First-principles data

adsorbed (CH3)3Ga on a bare TiC(100) surface (associative (non-dissociative) adsorption at 0.82 nm⁻²) was studied in vdW-DF2 (remark: at best metastable, as a reacted form is lower in r2SCAN+rVV10), where its shortest bond from adsorbate Ga to surface C equals 2.33 Å.